* thallium selenide Tl2Se5, slab cut parallel to the (010) plane, around 12 angstroms thick, outermost selenium swapped out for sulfur: HISS+SOC calculated Eg 0.98 eV
* In4NP3 (P3m1, trigonal): r2SCAN calculated Eg 0.00 eV
* Sn2Cd3SeTe4 (I4/mmm): HSE06 calculated Eg 0.00 eV
* GaAl3N2SbAs (Cm): AM05 calculated Eg 0.00 eV
* ordered Hg0.6Zn0.4Se0.2Te0.8 (Imm2, orthorhombic), (010) face, thickness t = 6.6 Å: HSE06 calculated Eg 1.54 eV
* Fe2PVO7, (010) film, about 8 Å thick ({11-20} on the underlying hexagonal axes): HISS calculated Eg 2.81 eV
* HfNH (F-43m, cubic), (110) face, thickness t = 7.0 Å: sX-LDA calculated Eg 2.32 eV
* Y2CN2O2 (P-3m1, trigonal), (11-20) face, thickness t = 3.7 Å: HSE12 calculated Eg 4.92 eV
* Pd8AuSn2 intermetallic (Immm, orthorhombic), (010) face, thickness t = 10.8 Å: HSE06 calculated Eg 0.00 eV
* ordered Mg0.25Hg0.25Zn0.5Te (P3m1, trigonal), (11-20) face, thickness t = 4.4 Å: r2SCAN calculated Eg 2.70 eV
* Nb2CSb (R-3m, rhombohedral), (11-20) face, thickness t = 11.4 Å: r2SCAN+SOC calculated Eg 0.00 eV
* ordered LaP0.2As0.8 (Immm, orthorhombic), (010) face, thickness t = 12.2 Å: HSE06 (remark: doubtful: the gap is so narrow that the bands may be crossed or inverted) calculated Eg 0.13 eV
* Sc3PdSn2 intermetallic (P4/mmm, tetragonal): PBEsol calculated Eg 0.00 eV
* MgScGa intermetallic (Pnma, orthorhombic), (001) face, thickness t = 12.4 Å: BEEF-vdW calculated Eg 0.00 eV
* SrRhBi intermetallic (P21/m, monoclinic), (010) face, thickness t = 6.8 Å: optB88-vdW calculated Eg 0.00 eV
* ordered Cd0.4Zn0.6S0.8Se0.2 (I-4m2, tetragonal), (100) face, thickness t = 7.9 Å: HSE06 calculated Eg 2.93 eV